| compound | case | theory | remark | result |
|---|---|---|---|---|
| AlN(0001), with three F for every four top Al atoms | surface Al atom (bonded to 3 N, and to Cl of the adsorbate; 1.8 Å below the adsorbate-free surface's top heavy atom; one of 2 alike) beside intact adsorbed SiH2Cl2, coverage 1.00 per nm² | r2SCAN on r2SCAN+rVV10 geometries | the slab has an unscreened polarization field; at best metastable, as a reacted form is lower; a bond of the surface opens | Al Bader charge (ground state) 2.39 e; Bader charge on Al in the core-hole state, including the charge of the hole 2.62 e |
| hydroxylated monoclinic HfO2(-111), with 2.3 terminal OH, 2.3 bridging OH and 2.3 H2O per nm² | Al atom (in C4H10AlO; bonded to O and C, and to 2 O of the surface) of the adsorbed product of the step O-H* + AlMe2(OiPr) → O-AlMe(OiPr)* + CH4, coverage 0.76 per nm² | r2SCAN on r2SCAN+rVV10 geometries | the product may have lower forms | Al Bader charge (ground state) 2.43 e; Bader charge on Al in the core-hole state, including the charge of the hole 2.77 e; number of electrons gained by the adsorbate on core-hole formation from Bader analysis, which overestimates the charge transfer 0.29 |
| hydroxylated α-Al₂O₃ (0001) facet with bridge-bonded OH at a surface concentration of 15.3/nm² | Al atom (in a molecule with no bond to the surface; bonded to 3 C) of intact adsorbed Al2Me6, 0.73 nm⁻² coverage | r2SCAN on r2SCAN+rVV10 geometries | partly dissociated, with a bond stretched by over 18% | Al Bader charge (ground state) 2.28 e; Bader charge on Al in the core-hole state, including the charge of the hole 2.25 e; number of electrons gained by the adsorbate on core-hole formation from Bader analysis, which overestimates the charge transfer 0.07 |
| pristine Al(111) | surface Al atom (bonded to 8 Al, and to O of the adsorbate; 0.2 Å above the adsorbate-free surface's top heavy atom; one of 2 alike) beside reacted RuO4 (split into O3Ru (on Al) and O (on Al)), 0.91 nm⁻² coverage | r2SCAN on r2SCAN+rVV10 geometries | other products may be lower | Al Bader charge (ground state) 0.77 e; Bader charge on Al in the core-hole state, including the charge of the hole -0.31 e |